Computed values

When C5H3NCl4 in No. 1 (spin polarisation off) is calculated with r²SCAN+D4, the density is 1.72 g/cm3.

We ran r²SCAN+U+rVV10 on KCo2O3 in P21 and found that its density is 4.10 g/cm3.

When Cs2NaTlF6 in No. 225 is calculated with r²SCAN+rVV10, the density is 5.70 g/cm3 and the E_coh per atom is 3.78 eV/atom.

We ran r²SCAN+rVV10 on Li5AuI6 in P3m1 and found that its density is 4.36 g/cm3, its energy relative to the most stable decomposition products is 56 meV per atom and its E_coh per atom is 2.81 eV/atom.

We ran PBE on CrFeB in Ima2 and found that its density is 7.38 g/cm3, its energy relative to the most stable decomposition products is 10 meV per atom, its E_coh per atom is 5.44 eV/atom and its DOS at EF is 0.61 per eV per atom.

We ran PBE on FeHf(BO3)2 in No. 148 and found that its density is 5.68 g/cm3, its energy relative to the most stable decomposition products is 62 meV per atom and its E_coh per atom is 6.64 eV/atom.

When Rb2KCdCl5 in No. 25 is calculated with r²SCAN+rVV10, the density is 2.86 g/cm3, the energy relative to the most stable decomposition products is 56 meV per atom and the E_coh per atom is 3.15 eV/atom.

When LaCoAsO in P4/nmm is calculated with r2SCAN, the density is 6.94 g/cm3, the energy relative to the most stable decomposition products is -48 meV per atom, the E_coh per atom is 5.57 eV/atom and the DOS at EF is 0.25 per eV per atom.

We ran r2SCAN on ThFe4Si4 in No. 139 and found that its density is 7.92 g/cm3, its energy relative to the most stable decomposition products is 20 meV per atom, its E_coh per atom is 5.21 eV/atom and its DOS at EF is 0.39 per eV per atom.

When LaSeS in No. 14 is calculated with r2SCAN, the density is 5.62 g/cm3, the energy relative to the most stable decomposition products is -15 meV per atom and the E_coh per atom is 5.24 eV/atom.

We ran r2SCAN on TlCl2 in No. 88 and found that its density is 4.78 g/cm3, its energy relative to the most stable decomposition products is -9 meV per atom and its E_coh per atom is 2.57 eV/atom. When it is measured, the density is 4.64 g/cm³ (scheelite type).

When Ba4Cu3FeO8 in No. 131 is calculated with r2SCAN, the density is 6.23 g/cm3, the energy relative to the most stable decomposition products is 15 meV per atom and the E_coh per atom is 4.94 eV/atom.